Computed values

Q: What does OFR2 give for Nb4CrN5 (space group I4/m)?
A: The magnetic moment is 0.27 μB/atom.

Task: estimate the HSE06+D3(BJ) result for TaFeTe2 (tantalum iron telluride) (space group P3m1).
Answer: magnetic moment 0.25 μB/atom

Task: estimate the r²SCAN result for MoWVSnS8 (space group Cm).
Answer: magnetic moment 0.10 μB/atom

Task: estimate the PBEsol+U+SOC result for Pr2O2S (space group P-3m1).
Answer: magnetic moment 0.77 μB/atom